Computed values

At the DFT-HSE06 level, orthorhombic Cd4ZnSe2Te3(010) surface (Imm2, #44) (6.6 Å thick film) shows a theoretical band gap of 2.04 eV.
At the DFT-HSE06 level, orthorhombic KP(100) surface (P212121, #19) (15.0 Å thick film) (remark: doubtful: the gap is so narrow that the bands may be crossed or inverted) shows a theoretical band gap of 0.02 eV.
At the DFT-r2SCAN level, trigonal UBi2O6(10-11) surface (P-3m1, #164) (9.5 Å thick film) shows a theoretical band gap of 1.65 eV.
At the HSEsol level, a slab model of the (100) surface of Sc2Ni6Si (roughly 8 angstroms thick, using the ordered phase's crystallographic axes, outermost nickel atoms replaced by platinum) shows a theoretical band gap of 0.00 eV.
According to DFT (LDA), cubic CdPo(110) surface (F-43m, #216) (11.8 Å thick film) has a theoretical band gap of 0.56 eV.
At the HSE12s level, BaCuS2 (P4/mmm) shows a theoretical band gap of 0.00 eV.
At the DFT-PBEsol level, hexagonal IrPd5(11-20) surface (P-6m2, #187) (6.8 Å thick film) shows a theoretical band gap of 0.00 eV.
According to DFT-PBEsol, monoclinic SnGe2Te6 (C2/c, #15) has a theoretical band gap of 0.00 eV.
At the DFT-HSE06 level, monoclinic LuInTeSe (Cm, #8) shows a theoretical band gap of 1.21 eV.
At the DFT-PBEsol level, orthorhombic Ca2PdCuAl4(010) surface (Amm2, #38) (4.2 Å thick film) shows a theoretical band gap of 0.00 eV.
According to DFT-r2SCAN, the (100) surface of Zr2AgAl (I4/mmm) (4.3 Å film) has a theoretical band gap of 0.00 eV.
According to HSE12s, monoclinic Pd2NiSi4 (C2/m, #12) has a theoretical band gap of 0.00 eV.
According to DFT-r2SCAN, rhombohedral Pb4S7O (R3, #146) has a theoretical band gap of 0.00 eV.
At the SG4 level, a freestanding sheet of monoclinic TaSn4S5Se5 (Cm, #8) (2 layers thick) shows a theoretical band gap of 0.00 eV.
According to HSE06+D3(BJ), a freestanding sheet of monoclinic Mo5S6Se4 (Cm, #8) (2 layers thick) has a theoretical band gap of 1.66 eV.
According to DFT-HSE06, tetragonal ScPt2Zn(100) surface (I-4m2, #119) (7.6 Å thick film) has a theoretical band gap of 0.00 eV.
At the HISS level, tetragonal Li2O(110) surface (P42/mnm, #136) (12.1 Å thick film) shows a theoretical band gap of 3.81 eV. As measured, bulk Li2O (Fm-3m) has a band gap of 8.0 eV (single crystal).
At the HISS level, a slab model of the (010) surface of CN (~11 Å thick, outermost C replaced by Si) shows a theoretical band gap of 0.00 eV.
According to DFT-HSE06, tetragonal Ca4Mg(001) surface (I4/m, #87) (10.0 Å thick film) has a theoretical band gap of 0.00 eV.
At the DFT-HSE06 level, the (001) surface of LaIrGe (P213) (12.9 Å film) shows a theoretical band gap of 0.00 eV. Experimentally, bulk LaIrGe (tI12 (LaPtSi), I41md) has a band gap of 0 eV (a metal, no gap).
According to N12-SX, trigonal MgHfN2 (P3m1, #156) has a theoretical band gap of 3.55 eV.
At the DFT-HSE06 level, orthorhombic MoPt2Si2Ge(010) surface (Pmc21, #26) (9.3 Å thick film) shows a theoretical band gap of 0.00 eV.
At the DFT-PBEsol level, tetragonal MgHfZrAg(110) surface (P4mm, #99) (6.7 Å thick film) shows a theoretical band gap of 0.00 eV.
According to r2SCAN+rVV10, orthorhombic Sn2Se3(001) surface (Pnma, #62) (7.1 Å thick film) has a theoretical band gap of 0.99 eV.
According to HISS+SOC, monoclinic Ta4Pt4Si3Ge (Pm, #6) has a theoretical band gap of 0.00 eV.
According to DFT-r2SCAN, LiScTiRuO6 (P21) (remark: doubtful: the gap is so narrow that the bands may be crossed or inverted) has a theoretical band gap of 0.04 eV.
According to DFT-r2SCAN, the (001) surface of Ca3InN3 (Cmcm) (5.0 Å film) has a theoretical band gap of 0.78 eV.
At the HISS+SOC level, orthorhombic RbSr2BiO5(100) surface (Immm, #71) (6.3 Å thick film) shows a theoretical band gap of 3.31 eV.
At the DFT-HSE06 level, hexagonal CoCuSn2(11-20) surface (P-6m2, #187) (8.0 Å thick film) shows a theoretical band gap of 0.00 eV.
At the vdW-DF2 level, a slab model of the (110) surface of AuAg8 (≈12-Å-thick layer, film plane {100} in the underlying cubic frame, outermost Ag exchanged for Cu) shows a theoretical band gap of 0.00 eV.
At the DFT-PBEsol level, a slab model of the (010) surface of Ag2SnSe3 (roughly 13 Å in thickness, corresponding to a {110} face of the cubic parent) shows a theoretical band gap of 0.00 eV.
According to HSE12, tetragonal AcOBr(100) surface (P4/nmm, #129) (10.7 Å thick film) has a theoretical band gap of 5.08 eV.